{"formula": "Zr2Zn3Si", "sg": "Pmm2", "case": "on the lattice of Zr2Zn3Ga", "xc": "r²SCAN", "nearest-neighbor distance averaged over all atoms [Å]": 2.603, "average Si-site bond length (3 nearest neighbors) [Å]": 2.481}
{"formula": "FrYTe2", "sg": "P63/mmc", "xc": "PBEsol", "lowest optical phonon frequency at Γ (imaginary shown as negative) [cm⁻¹]": 29.40}